Simulation summary

Compound & Space group & System & Functional & Remark & Result \\
\hline
CaLa3Se4 & Cmmm & S substituting for Se (next to 2 Ca and 4 La), 1 in 16 & LDA & - & N(E) within ~0.4 eV of EF 0.449 states/eV per atom \\
beta-InSe & - & substitutional vanadium on the Se site, sublattice concentration 1/16 & r²SCAN+rVV10 & - & substitution energy 3.77 eV \\
Cd2HgS2Se & Cmc21 & - & PBEsol & - & bulk elastic modulus 58 GPa \\
RuPt₁₄Pd & P4/mmm, No. 123 & neutral Pt-site vacancy (V_Pt) (site 5 of 5), 32-atom host supercell & PBEsol & - & N(E) within ~0.4 eV of EF 1.421 states/eV per atom \\
AgIn & P21/m & (100) surface, 9.7 Å film & PBEsol & - & mean nearest-neighbour distance 2.796 angstrom; z_max − z_min of the slab's atomic positions 8.148 angstrom; smallest interatomic separation 2.786 angstrom \\
Na₄NiPtSe₄ & Cm, No. 8 & - & PBEsol & - & E_form -0.75 eV per atom \\
Ru₂Al₃Ga & C2, No. 5 & - & HSE03 & doubtful: it includes the strain energy of another functional's geometry & alloy formation enthalpy from the Fddd parent compounds RuAl₂ and RuGa₂ -6.080 meV atom⁻¹ \\
Au & Fm-3m & Nb substituting for Au, 1 in 27 & r2SCAN & - & N(E) within ~0.4 eV of EF 0.451 states/eV per atom \\
La₈AgSn₂ (010) & C2/m, No. 12 & 8.0 Å thick film & r2SCAN & - & surface energy σ 0.76 J m⁻² \\
Hf4O2N3 & Cm & - & r2SCAN & - & N(E) within ~0.4 eV of EF 0.212 states/eV per atom; alloy formation enthalpy from the I4/m parent compounds Hf₄O₅ and Hf₄N₅ -132.2 meV atom⁻¹ \\
Zr2NbIn & P4/mmm & (110) surface, 12.4 Å film & LDA (VWN) & doubtful: it includes the strain energy of another functional's geometry & surface energy σ 1.83 J m⁻² \\
PtPd₃Se₈ & C2/m, No. 12 & neutral Pd-site vacancy (V_Pd) (site 2 of 2), 36-atom host supercell & HSE06 & - & N(E) within ~0.4 eV of EF 0.220 states/eV per atom \\
Pd₃Au (100) & I4/mmm, No. 139 & 7.9 Å thick film & HSE06 & - & N(E) within ~0.2 eV of EF 0.757 states/eV per atom \\
CaPt₂GaSi & Cmme, No. 67 & substitutional Zn on the Pt site (Zn_Pt) (5-fold site), sublattice concentration 1/12 & HSE06 & doubtful: it includes the strain energy of another functional's geometry & substitution energy 1.51 eV \\
GaAl₇As₈ & Amm2, No. 38 & neutral As antisite on the Al site (As_Al) (site 1 of 4), 64-atom simulation cell, with respect to the elemental phases & r2SCAN & - & ΔEf 2.75 eV \\
YZr₂Ga₉ & P4/mmm, No. 123 & neutral Ga-site vacancy (V_Ga) (site 3 of 4), 24-atom host supercell & r2SCAN & - & N(E) within ~0.4 eV of EF 0.337 states/eV per atom \\